Calculated properties

Ti migration along the Σ5 (310)[001] symmetric tilt grain boundary in fcc Al was studied in r²SCAN (remark: this method missed its lab check), where its energy change on segregation from the lowest-energy site in bulk Al (negative if energetically favourable) equals -0.12 eV.